Computed values

With DFT (PBE), we obtain for Co6WNb in P-6m2 (spins alternating (0001) planes) (remark: doubtful) a density of states within about 0.2 eV of the Fermi energy of 1.014 states/eV per atom. Calculations on IrLaSi3 in I4mm (-2.25% biaxial strain in the (110) plane, other dimensions held) with AM05 yield a density of states within about 0.2 eV of the Fermi energy of 0.319 states/eV per atom, an energy relative to the unstrained structure of 19.41 meV per atom and a mean in-plane stress σ∥ (positive = tensile) of -8.143 GPa. With DFT (r2SCAN), we obtain for AlSb in Fm-3m (on the lattice of InSb) a density of states within about 0.2 eV of the Fermi energy of 0.676 states/eV per atom and a mean Fermi speed of 8.246 10⁵ m/s. Calculations on Cu2PF in R-3m with PW91 yield a density of states within about 0.2 eV of the Fermi energy of 0.319 states/eV per atom and a mean Fermi speed of 5.809 10⁵ m/s. Calculations on TaMoSe4 in P-6m2 with LDA (VWN) yield a density of states within about 0.2 eV of the Fermi energy of 0.451 states/eV per atom. Calculations on Mn in Im-3m with WC (remark: not the ground state) yield a density of states within about 0.2 eV of the Fermi energy of 2.089 states/eV per atom, a mean Fermi speed of 2.601 10⁵ m/s, a degree of spin polarisation around EF of 51.78 % and a maximum site-projected spin moment of 0.824 μ_B. As measured, Mn (α (A12), I-43m) has an ordered moment of 0.5 μB (for Mn, 24g1 site). With DFT (PBE), we obtain for Cr2Ti4CN in P-3m1 a density of states within about 0.2 eV of the Fermi energy of 0.658 states/eV per atom, a degree of spin polarisation around EF of -4.88 % and a maximum site-projected spin moment of 2.026 μ_B. Calculations on NbTiSe4 in R-3m with DFT (PBEsol) yield a density of states within about 0.2 eV of the Fermi energy of 0.766 states/eV per atom. With DFT (PBE), we obtain for VFeBa2O6 in Pmm2 a density of states within about 0.2 eV of the Fermi energy of 0.270 states/eV per atom, a degree of spin polarisation around EF of -37.08 % and a maximum site-projected spin moment of 3.300 μ_B. Calculations on Cd3Li in P6_3/mmc with optB86b-vdW (remark: doubtful) yield a density of states within about 0.2 eV of the Fermi energy of 0.296 states/eV per atom. With WC, we obtain for Sn2AlN in P6_3/mmc (on the lattice of InSn2N) (remark: doubtful: the k-mesh, or the interpolation on it, may be too coarse) a density of states within about 0.2 eV of the Fermi energy of 0.377 states/eV per atom. With DFT (PBE), we obtain for TiTaCo2 in P4/mmm a density of states within about 0.2 eV of the Fermi energy of 0.869 states/eV per atom, a mean Fermi speed of 2.701 10⁵ m/s, an isotropically averaged Drude plasma energy of 4.506 eV, a ħω_p,ab of 4.973 eV, a (ρλ)_avg over directions of 9.853 10⁻¹⁶ Ω m² and a (ρλ)_ab of 8.232 10⁻¹⁶ Ω m².